At the r2SCAN meta-GGA level, a (100)-oriented surface of Na3VO4 (I-42m) (10.0 Å film) shows an ionization energy of 5.56 eV.
According to r2SCAN meta-GGA, the (0001) surface of ilmenite NiTiO3 (R-3) (13.6 Å film) (remark: not the ground state) has an electron affinity (EA) of 6.87 eV.
According to DFT (PBE), Cd replacing Ga (Cd_Ga) in GaSb (P3m1) (1 in 18) has a lattice parameter along the a axis of 4.389 angstrom, a cell parameter along the c axis of 7.246 angstrom, an avg. dopant–NN distance (4 neighbors) of 2.789 angstrom and a ΔV_atom/V_atom of 0.494 %.
At the revPBE level, RuRh (R-3m) shows a density of states within about 0.2 eV of the Fermi energy of 0.990 states/eV per atom and a mean magnitude of the group velocity on the Fermi surface of 6.243 10⁵ m/s.